Simulation summary

- V6AuSi in Pm-3: PW91 (remark: doubtful: it includes the strain energy of another functional's geometry) formation enthalpy -0.23 eV/atom
- Hf2ZrGeO8 in P2: r²SCAN formation enthalpy -3.29 eV/atom
- GeSn3O4 in Cm, no. 8: SevenNet-0 (machine-learned potential) (remark: doubtful: it includes the strain energy of another functional's geometry) formation enthalpy -1.17 eV/atom
- Cu2InGaTe4 in I-4, no. 82: SevenNet-l3i5 (machine-learned potential) formation enthalpy -0.29 eV/atom
- Sr2SnTiO6 in I4/m: r²SCAN formation enthalpy -2.96 eV/atom
- Ti4S2Se3Te3 in P3m1, no. 156: r2SCAN+rVV10 (remark: doubtful: it includes the strain energy of another functional's geometry) formation enthalpy -1.18 eV/atom
- CsRbAgBiCl6 in F-43m, no. 216: TPSS formation enthalpy -1.35 eV/atom
- CeCrAsS in P4/nmm, no. 129: PET-OMat-S (machine-learned potential) formation enthalpy -0.94 eV/atom
- CrCl3, nanosheet: SCAN (remark: doubtful: it includes the strain energy of another functional's geometry) formation enthalpy -1.57 eV/atom
- Li3GaO3 in R32, no. 155: MACE-MPA-0 (machine-learned potential) formation enthalpy -1.75 eV/atom
- ZrVSe4 in Pc, no. 7: PBEsol formation enthalpy -0.85 eV/atom
- InGa2Al2Sb5 in Cm, no. 8: PET-MAD-S 1.6+D3(BJ) (machine-learned potential) formation enthalpy -0.21 eV/atom
- TiMoCu2 in P4mm: r²SCAN (remark: doubtful: it includes the strain energy of another functional's geometry) formation enthalpy 0.12 eV/atom
- Ba3Hf2TiO9 in P-3m1, no. 164: PBEsol formation enthalpy -3.33 eV/atom
- SnGe2S3 in P3m1, no. 156: LDA formation enthalpy -0.38 eV/atom
- CuCd3Zn2O6 in P3m1, no. 156: MACE-MPA-0 (machine-learned potential) formation enthalpy -1.13 eV/atom
- EuRhGe in P213, no. 198: PBE+U formation enthalpy -0.64 eV/atom
- TlAuS2 in P63/mmc: r²SCAN (remark: doubtful: it includes the strain energy of another functional's geometry) formation enthalpy -0.03 eV/atom
- Ca4Co4Si3 in C2/c: PBE formation enthalpy -0.33 eV/atom
- V2SSe3 in P3m1, no. 156: PBE (remark: doubtful: it includes the strain energy of another functional's geometry) formation enthalpy -0.73 eV/atom
- BaSnNCl in R3m, no. 160: PET-MAD-S 1.6 (machine-learned potential) formation enthalpy -0.95 eV/atom
- Mg3CdZn4O8 in Pm, no. 6: MACE-MPA-0 (machine-learned potential) formation enthalpy -1.94 eV/atom
- KLaAl2Ge2 in Pmm2: PBE formation enthalpy -0.33 eV/atom
- BePbSSe in R3m, no. 160: AM05 (remark: doubtful: it relaxed to a cell whose proportions differ from the given one's by over 8%) formation enthalpy -0.38 eV/atom